Calculated properties

crystal & space group & method & remark & highest Γ-point phonon frequency [cm⁻¹] \\
\hline
SrLaCu$_2$Sb$_2$ & P$\bar{3}$m1 & GGA-PBEsol & without LO-TO splitting & 206 \\
Al3GaN2As2 & Amm2 & r²SCAN & without LO-TO splitting & 559 \\